DFT results

With PBE+SOC, we obtain for ordered Sn0.5Si0.5O2 (F-43m, no. 216) (at 5 GPa) an electron effective mass m* of 0.50 m_0.

With GLLB-SC, we obtain for In3GaP4 (Amm2) (+0.75% biaxial strain in the (001) plane) an electron effective mass m* of 0.10 m_0.

Calculations on a sheet of Sb2STe2 with r²SCAN yield an electron effective mass m* of 0.17 m_0.

With GLLB-SC, we obtain for Mg3F2Br4 (I4/mmm, no. 139) an electron effective mass m* of 0.44 m_0.

Calculations on beta-Si3N4 with GFN1-xTB (tight binding) yield an electron effective mass m* of 1.25 m_0. Measurements on Si3N4 (amorphous) find an electron mass of 0.5 m_e (film, approximate value).

Calculations on a two-dimensional (2D) nanosheet of InS (-1.6% uniaxial strain in its plane, at right angles to a shortest lattice vector) with r²SCAN+D4 yield an electron effective mass m* of 0.26 m_0.

Calculations on GeSiN2O (Cm, no. 8) (-1.5% biaxial strain in the (100) plane) with GGA-PBEsol yield an electron effective mass m* of 0.42 m_0.

Calculations on YScAlN3 (Imm2) (+1.2% uniaxial strain along [001]) with LDA (remark: doubtful) yield an electron effective mass m* of 0.28 m_0.

With mBJ, we obtain for ordered Ba0.5Sr0.5HfO3 (Amm2, no. 38) an electron effective mass m* of 0.54 m_0.

With PBEsol+D3, we obtain for ordered In0.75Ga0.25Te0.25Se0.75 (Pm, no. 6) (remark: doubtful: the gap is so narrow that the bands may be inverted) an electron effective mass m* of 0.07 m_0.

With LDA, we obtain for YNbO4 (P-4m2) (remark: doubtful) an electron effective mass m* of 0.58 m_0.

With GGA-PBEsol, we obtain for rhombohedral LaAlO3 (R-3c) (+2.25% uniaxial strain along [11-20]) an electron effective mass m* of 0.69 m_0.